Simulation summary

CdZr2Mo [P4/mmm]; PBEsol+DMFT; largest lasting moment of a d shell in the paramagnet: 0.082 μB; largest instantaneous moment of a d shell: 1.713 μB; mass enhancement of the quasiparticles: 1.039
GaIn5As2Sb4 [Cm, #8], (010) plane strained biaxially by +1%; r²SCAN; volume: 32 Å³/atom